{"compound": "vacant N site near the junction of Si₃N₄ with the (001) surface of Si", "system": "0.2 Å deep in the a-Si₃N₄ layer measured from interface 2, bonded to 3 Si", "method": "HSE06", "remark": "one site in one model; this method missed its lab check", "vertical level above valence band of Si (charge 0 to -1) [eV]": 1.23, "relaxation energy after the vertical transition (charge 0 to -1) [eV]": 0.52, "vertical level above valence band of Si (charge -1 to 0) [eV]": 0.27, "relaxation energy after the vertical transition (charge -1 to 0) [eV]": 0.44, "mass-weighted displacement ΔQ between the charge states (0/-1) [amu^½ Å]": 1.9}
{"compound": "a Si dangling bond (backed by two Si and one O) near the interface of Al2O3 on Si(001)", "system": "0.6 Å into the Si from interface 1, the upper (001) face of Si against Al2O3", "method": "HSE06", "remark": "one site in one model; this method failed its lab check; includes rebonding", "vertical level above valence band of Si (charge 0 to +1) [eV]": 0.03, "relaxation energy after the vertical transition (charge 0 to +1) [eV]": 0.55, "mass-weighted displacement ΔQ between the charge states (+1/0) [amu^½ Å]": 11.3}
{"compound": "near-interface Si vacancy at SiO₂ on Si(001) (model 3)", "system": "3.3 Å into Si from interface 2, 4-fold Si-coordinated site", "method": "HSE06", "remark": "one site in one model; a metastable level; the defect moves or rebonds away from this site; a nearby site is lower; a lower state of another sort isn't counted; includes a wider rearrangement of the stack; this method missed its lab check; includes rebonding", "vertical level above valence band of Si (charge +1 to 0) [eV]": 0.65, "mass-weighted displacement ΔQ between the charge states (+1/0) [amu^½ Å]": 9.9}
{"compound": "vacant O site near the junction of HfO₂ with the (001) surface of Si", "system": "5.2 Å deep in a-HfO₂ on the lower Si(001) face, interface 2, 3 Hf neighbours", "method": "HSE06", "remark": "one site in one model; one charge is only metastable; the glass itself may hold the carrier; this method missed its lab check", "vertical level above valence band of Si (charge 0 to +1) [eV]": 0.15, "relaxation energy after the vertical transition (charge 0 to +1) [eV]": 0.98, "mass-weighted displacement ΔQ between the charge states (+1/0) [amu^½ Å]": 4.2}
{"compound": "an O vacancy near the interface of HfO2/SiO2 on Si(110)", "system": "2.2 Å into the amorphous SiO2 from interface 2, the first interface of SiO2 with HfO2, at a site bonded to 1 Hf + 1 Si", "method": "HSE06", "remark": "one site in one model; one charge is only metastable; this method missed its lab check; includes rebonding", "vertical level above valence band of Si (charge +2 to +1) [eV]": 1.09, "relaxation energy after the vertical transition (charge +2 to +1) [eV]": 2.05, "mass-weighted displacement ΔQ between the charge states (+2/+1) [amu^½ Å]": 6.3}
{"compound": "interstitial H near the Si₄O₅N₂/Si(001) interface", "system": "2.5 Å into Si, measured from interface 2, 2 Si bonds (q = +1), 1 Si bonds (q = -1)", "method": "HSE06", "remark": "one site in one model; a metastable level; its depth differs with its charge; this method missed its lab check; includes rebonding", "vertical level above valence band of Si (charge -1 to 0) [eV]": 0.37, "relaxation energy after the vertical transition (charge -1 to 0) [eV]": 0.27, "mass-weighted displacement ΔQ between the charge states (0/-1) [amu^½ Å]": 6.1}
{"compound": "Si dangling bond back-bonded to three Si atoms near the interface of a Si(001)/SiO₂/ZrO₂ stack", "system": "distance from interface 1 0.6 Å, within Si, upper (001) face adjoining SiO₂", "method": "HSE06", "remark": "one site in one model; this method failed its lab check", "vertical level above valence band of Si (charge 0 to -1) [eV]": 1.11, "relaxation energy after the vertical transition (charge 0 to -1) [eV]": 0.29, "vertical level above valence band of Si (charge -1 to 0) [eV]": 0.41, "relaxation energy after the vertical transition (charge -1 to 0) [eV]": 0.41, "mass-weighted displacement ΔQ between the charge states (0/-1) [amu^½ Å]": 2.9}
{"compound": "vacant N site near the junction of Si₂N₂O with the (001) surface of Si", "system": "0.4 Å into Si from interface 2, 3-fold Si-coordinated site", "method": "HSE06", "remark": "one site in one model; one charge is only metastable; this method missed its lab check; includes rebonding", "vertical level above valence band of Si (charge 0 to +1) [eV]": 0.01, "relaxation energy after the vertical transition (charge 0 to +1) [eV]": 1.42, "mass-weighted displacement ΔQ between the charge states (+1/0) [amu^½ Å]": 6.6}
{"compound": "a Si dangling bond (backed by two Si and one O) near the interface of Hf0.5Zr0.5O2/SiO2 on Si(001)", "system": "0.6 Å into the Si from interface 1, the upper (001) face of Si against SiO2", "method": "HSE06", "remark": "one site in one model; one charge is only metastable; this method failed its lab check", "vertical level above valence band of Si (charge -1 to 0) [eV]": 0.91, "relaxation energy after the vertical transition (charge -1 to 0) [eV]": 0.45, "mass-weighted displacement ΔQ between the charge states (0/-1) [amu^½ Å]": 2.6}
{"compound": "near-interface Si dangling bond (back bonds: 2 Si, 1 O) in an Al₂O₃/SiO₂/Si(001) stack", "system": "depth 0.5 Å in the Si, lower (001) face against SiO₂, interface 4", "method": "HSE06", "remark": "one site in one model; one charge is only metastable; this method failed its lab check", "vertical level above valence band of Si (charge -1 to 0) [eV]": 0.72, "relaxation energy after the vertical transition (charge -1 to 0) [eV]": 0.57, "mass-weighted displacement ΔQ between the charge states (0/-1) [amu^½ Å]": 3.5}